Calculated properties

Task: estimate the DFT-HSE06 result for CuCd2AlSe4 in I-4, no. 82.
Answer: mean atomic volume 25.2 Å³/atom

Task: estimate the DFT-PBEsol result for Sb4SiSe7S in R3m.
Answer: mean atomic volume 27.8 Å³/atom

Q: What does DFT-PBEsol give for BaBi3 in Pm-3m, no. 221?
A: The mean atomic volume is 32.5 Å³/atom.

Q: What does MACE-MPA-0 (machine-learned potential) give for Fe3Pd2Ni2 in P-1, no. 2?
A: The mean atomic volume is 12.9 Å³/atom.